1. HfTa3Si2 (Fmm2): r²SCAN shear modulus 130 GPa, Young's modulus 322 GPa
2. LiI (Fm-3m): r²SCAN shear modulus 14 GPa, Young's modulus 34 GPa; vs observed: shear modulus 10.89 GPa (NaCl structure, polycrystal, 298 K, Voigt-Reuss-Hill average of single-crystal constants, from single-crystal elastic constants), Young's modulus 27.45 GPa (NaCl structure, polycrystal, 298 K, Voigt-Reuss-Hill average of single-crystal constants, from single-crystal elastic constants)
3. FeCo3Ni3 (R3): r²SCAN shear modulus 95 GPa, Young's modulus 248 GPa
4. Ta3Cr3N (Fd-3m): r²SCAN shear modulus 141 GPa, Young's modulus 358 GPa